formula, space group, method, remark, formation energy per atom [eV atom⁻¹]
TaMoCo3Al3, Pmm2, MACE-MPA-0 (machine-learned potential), -, -0.19
Al5 Ni2 Pt1, "I4/mmm, No. 139", DFT-r2SCAN, -, -0.60
HfV3Mo2Ge4, Amm2, DFT-r2SCAN, -, -0.26
Ga2 Nb3, "P4/mbm, No. 127", DFT (LDA), -, -0.42
Au7 Ru1, "Fm3̄m, No. 225", DFT (LDA), doubtful: it includes the strain energy of another functional's geometry, 0.26
Np1 P1, "P6̄m2, No. 187", DFT-PBEsol, -, -0.41
CsCl-type PuTe, -, DFT-PBEsol, -, -1.10
Se4 Te2 Ti1 W2, "P3m1, No. 156", r2SCAN+rVV10, -, -0.56
InGa2, I4/mmm, SCAN, doubtful: it includes the strain energy of another functional's geometry, 0.12
ordered Hg₀.₇₅Zn₀.₂₅S₀.₇₅Te₀.₂₅, "Pm, No. 6", DFT-PBEsol, -, -0.31
Mn1 Pt1 Te1, "R3m, No. 160", DFT-r2SCAN, doubtful: it includes the strain energy of another functional's geometry, -0.44
L12-ordered Cu₃Ag, -, RPA@r2SCAN, doubtful: it includes the strain energy of another functional's geometry, 0.08
ordered SnZn₂S₀.₅Se₂.₅, "Cm, No. 8", DFT-PBEsol, -, -0.51
Cr2 N4 Nb1 Ti1, "Cm, No. 8", DFT-r2SCAN, -, -1.18
Lu2 Pd3 Pt3, "Pmmm, No. 47", DFT-PBEsol, -, -0.96
Rh1 Sb1 Se4, "C2/m, No. 12", r2SCAN+rVV10, doubtful: it includes the strain energy of another functional's geometry, -0.38